DFT results

## monoclinic zirconium(IV) oxide, Ir dopant on a Zr site (Ir_Zr), net spin 2 μB at charge +1 and 1 μB at charge 0
DD-r2SCAN results
remark: the spin is unsure; such values missed their lab check
Franck–Condon energy E_FC in final charge state +1, from the ground-state geometry of initial charge state 0: 0.86 eV
Huang–Rhys factor in charge state +1, starting from the geometry of charge state 0: 16
ħω_eff, charge state q = +1, along the +1/0 configuration coordinate: 45 meV
Franck–Condon energy E_FC in final charge state 0, from the ground-state geometry of initial charge state +1: 0.89 eV
Huang–Rhys factor in charge state 0, starting from the geometry of charge state +1: 18
ħω_eff, charge state q = 0, along the +1/0 configuration coordinate: 43 meV